## Ga vacancy with added H near the interface of amorphous HfO2 on amorphous InGa3Zn2O8, 3.0 angstroms inside the InGa3Zn2O8 (amorphous) from interface 1
r2SCAN results
remark: one site in one model; shallow levels aren't counted; the passivant doesn't stay bonded at the defect; includes a wider rearrangement of the stack; its depth differs with its charge
lowest-formation-energy charge state with the Fermi level at the valence band edge of amorphous InGa3Zn2O8: 1 e
stable charge state with the Fermi level at the conduction band minimum of a-InGa3Zn2O8: -2 e

## V_O with added S near the a-Al2O3/a-InGa3Zn2O8 interface, 0.3 angstroms inside the InGa3Zn2O8 (amorphous) from interface 1
TASK results
remark: one site in one model; shallow levels aren't counted; includes a wider rearrangement of the stack
lowest-formation-energy charge state with the Fermi level at the valence band edge of amorphous InGa3Zn2O8: 4 e
stable charge state with the Fermi level at the conduction band minimum of a-InGa3Zn2O8: 0.00 e